Calculated properties

At the PBE0-D3(BJ)//ωB97X-D3(BJ) level, the gas-phase ion-pair formation e⁻ + InMe2(GeH3) → InMe2⁺ + GeH3⁻ + e⁻ (remark: not checked against measurements) shows a thermochemical reaction threshold ΔE(0 K) of 6.81 eV.
At the PBE0-D3(BJ)//ωB97X-D3(BJ) level, the dissociative attachment process e + CuF2 → F + CuF⁻ in the gas phase (remark: not checked against measurements) shows a thermochemical reaction threshold ΔE(0 K) of 2.48 eV.
At the ωB97M-V//ωB97X-D3(BJ) level, the gas-phase dissociative electron attachment e⁻ + MoHF2 → MoF2 + H⁻ (remark: not checked against measurements) shows a thermochemical reaction threshold ΔE(0 K) of 1.94 eV.
At the B2GP-PLYP-D3(BJ)//ωB97X-D3(BJ) level, the gas-phase ion-pair formation e⁻ + Hf(NH2)(NMe2)2 → Hf(NH2)(NMe2)⁺ + NMe2⁻ + e⁻ (remark: not checked against measurements) shows a thermochemical reaction threshold ΔE(0 K) of 9.34 eV.
At the B2GP-PLYP-D3(BJ)//ωB97X-D3(BJ) level, the electron-induced cleavage of a free ZrF2(OH)2 molecule into neutral ZrF2(OH), the OH⁺ fragment ion and 2 outgoing electrons (remark: not checked against measurements) shows a thermochemical reaction threshold ΔE(0 K) of 18.44 eV.
According to CCSD(T)//ωB97X-D3(BJ), the formation of the (CH3)2CHNC(CH3)2⁺/H⁻ ion pair in electron collisions with free NiPr2 molecules (parent molecule: diisopropylaminyl radical) (remark: not checked against measurements) has a thermochemical reaction threshold ΔE(0 K) of 8.69 eV.
According to PBE0-D3(BJ)//ωB97X-D3(BJ), the gas-phase dissociative electron attachment e⁻ + IrH → Ir + H⁻ (remark: not checked against measurements; includes a large, rough spin-orbit shift) has a thermochemical reaction threshold ΔE(0 K) of 2.38 eV.
At the ωB97M-V//ωB97X-D3(BJ) level, the gas-phase dissociative ionization e⁻ + RhMe(CO)4 → Rh(CO)4⁺ + CH3 + 2 e⁻ (remark: not checked against measurements) shows a thermochemical reaction threshold ΔE(0 K) of 8.45 eV.
According to PBE0-D3(BJ)//ωB97X-D3(BJ), the gas-phase dissociative ionization e⁻ + CF3CHF → CF3CH⁺ (rearranged) + F + 2 e⁻ (parent molecule: 1,2,2,2-tetrafluoroethyl radical) (remark: not checked against measurements) has a thermochemical reaction threshold ΔE(0 K) of 12.70 eV.
According to B2GP-PLYP-D3(BJ)//ωB97X-D3(BJ), the gas-phase electron-impact dissociative ionization e + Co(O)H → CoH⁺ + O + 2e (remark: not checked against measurements) has a thermochemical reaction threshold ΔE(0 K) of 12.13 eV.
According to B2GP-PLYP-D3(BJ)//ωB97X-D3(BJ), the gas-phase ion-pair formation e⁻ + S(OH)(OiPr) → S(OiPr)⁺ + OH⁻ + e⁻ (remark: not checked against measurements) has a thermochemical reaction threshold ΔE(0 K) of 9.57 eV.
According to ωB97M-V//ωB97X-D3(BJ), the gas-phase dissociative ionization e⁻ + Zr(NMe2)2 → Zr(NMe2) + NMe2⁺ + 2 e⁻ (remark: not checked against measurements; a ground state's spin is unsure; spin-contaminated; the ion is taken intact, though it has a lower isomer) has a thermochemical reaction threshold ΔE(0 K) of 12.57 eV.
According to PBE0-D3(BJ)//ωB97X-D3(BJ), the dissociation of an isolated CHF2OCH3 molecule into CH3OCF2 and H⁻ upon capture of a free electron (parent molecule: difluoromethyl methyl ether) (remark: not checked against measurements) has a thermochemical reaction threshold ΔE(0 K) of 3.61 eV.
According to PBE0-D3(BJ)//ωB97X-D3(BJ), the ionizing electron–Ge(OH) collision yielding OH⁺ + Ge + 2e in the gas phase (remark: not checked against measurements; an atom's spin-orbit lowering may be too small) has a thermochemical reaction threshold ΔE(0 K) of 17.10 eV.
At the PBE0-D3(BJ)//ωB97X-D3(BJ) level, the dissociation of an isolated WCl5(NH2) molecule into WCl4(NH2) and Cl⁻ upon capture of a free electron (remark: not checked against measurements) shows a thermochemical reaction threshold ΔE(0 K) of -1.57 eV.
According to ωB97M-V//ωB97X-D3(BJ), the gas-phase dissociative electron attachment e⁻ + Ta(O)Me → TaO⁻ + CH3 (remark: not checked against measurements; spin-contaminated) has a thermochemical reaction threshold ΔE(0 K) of 1.81 eV.
At the PBE0-D3(BJ)//ωB97X-D3(BJ) level, the gas-phase dissociative ionization e⁻ + GaMeCl → GaMe + Cl⁺ + 2 e⁻ (remark: not checked against measurements) shows a thermochemical reaction threshold ΔE(0 K) of 15.99 eV.
At the r2SCAN-D4//ωB97X-D3(BJ) level, the gas-phase dissociative ionization e⁻ + Mo(C2Me2)(CO)4 → Mo(C2Me2)(CO)3⁺ + CO + 2 e⁻ (C2Me2: 2-butyne) (remark: not checked against measurements) shows a thermochemical reaction threshold ΔE(0 K) of 9.00 eV.
According to PBE0-D3(BJ)//ωB97X-D3(BJ), the dissociation of an isolated RhCl2(NH2) molecule into RhCl(NH2) and Cl⁻ upon capture of a free electron (remark: not checked against measurements; a ground state's spin is unsure) has a thermochemical reaction threshold ΔE(0 K) of -0.64 eV.
At the r2SCAN-D4//ωB97X-D3(BJ) level, the gas-phase dissociative ionization e⁻ + MoF5(NHtBu) → MoF5 + NHtBu⁺ (rearranged) + 2 e⁻ (remark: not checked against measurements) shows a thermochemical reaction threshold ΔE(0 K) of 7.42 eV.
At the B2GP-PLYP-D3(BJ)//ωB97X-D3(BJ) level, the gas-phase dissociative ionization e⁻ + AsHEt → AsH + C2H5⁺ + 2 e⁻ (remark: not checked against measurements) shows a thermochemical reaction threshold ΔE(0 K) of 10.43 eV.
According to r2SCAN-D4//ωB97X-D3(BJ), the electron-induced dipolar dissociation of gaseous Ta(NH2)2 into Ta(NH2)⁺ and NH2⁻ (remark: not checked against measurements; a ground state's spin is unsure) has a thermochemical reaction threshold ΔE(0 K) of 10.53 eV.
At the ωB97M-V//ωB97X-D3(BJ) level, the gas-phase EI fragmentation pathway TaCl3(OH) + e⁻ → TaCl2(OH) + Cl⁺ + 2e⁻ (remark: not checked against measurements; a ground state's spin is unsure; spin-contaminated) shows a thermochemical reaction threshold ΔE(0 K) of 17.20 eV.
At the CCSD(T)//ωB97X-D3(BJ) level, the dissociative attachment process e + RuOF2 → F + RuOF⁻ in the gas phase (remark: not checked against measurements; some of this molecule's thresholds have a large triples correction; a ground state's spin is unsure) shows a thermochemical reaction threshold ΔE(0 K) of 2.30 eV.
According to ωB97M-V//ωB97X-D3(BJ), the gas-phase electron-impact dissociative ionization e + MoFCl5 → MoCl5⁺ + F + 2e (remark: not checked against measurements) has a thermochemical reaction threshold ΔE(0 K) of 11.97 eV.
According to PBE0-D3(BJ)//ωB97X-D3(BJ), the formation of the YCl2(C2H4)⁺/Cl⁻ ion pair in electron collisions with free YCl3(C2H4) molecules (remark: not checked against measurements) has a thermochemical reaction threshold ΔE(0 K) of 7.79 eV.
According to r2SCAN-D4//ωB97X-D3(BJ), the gas-phase ion-pair formation e⁻ + CH3CHF2 → CH3CHF⁺ + F⁻ + e⁻ (parent molecule: 1,1-difluoroethane) (remark: not checked against measurements) has a thermochemical reaction threshold ΔE(0 K) of 9.67 eV.
At the r2SCAN-D4//ωB97X-D3(BJ) level, the gas-phase ion-pair formation e⁻ + BF3(py) → BF3⁻ + pyridine⁺ + e⁻ (py: pyridine) (remark: not checked against measurements) shows a thermochemical reaction threshold ΔE(0 K) of 10.25 eV.
At the B2GP-PLYP-D3(BJ)//ωB97X-D3(BJ) level, the gas-phase ion-pair formation e⁻ + MePO3H2 → CH2P(O)(OH)2⁺ (rearranged) + H⁻ + e⁻ (parent molecule: methylphosphonic acid) (remark: not checked against measurements) shows a thermochemical reaction threshold ΔE(0 K) of 12.07 eV.
According to CCSD(T)//ωB97X-D3(BJ), the gas-phase dissociative ionization e⁻ + In(OiPr) → In⁺ + OiPr + 2 e⁻ (remark: not checked against measurements) has a thermochemical reaction threshold ΔE(0 K) of 9.33 eV.
At the PBE0-D3(BJ)//ωB97X-D3(BJ) level, the gas-phase dissociative electron attachment e⁻ + ZnMe(OtBu) → ZnMe⁻ + OtBu (remark: not checked against measurements) shows a thermochemical reaction threshold ΔE(0 K) of 2.90 eV.
At the ωB97M-V//ωB97X-D3(BJ) level, the gas-phase dissociative ionization e⁻ + ReOF4 → ReF4⁺ + O + 2 e⁻ (remark: not checked against measurements) shows a thermochemical reaction threshold ΔE(0 K) of 15.86 eV.